PBEsol run on Pd4Se3O in I-42m finished: calculated energy gap = 0.00 eV
PBE+D3(BJ) run on Sc2Te3 in R-3m finished: calculated energy gap = 0.17 eV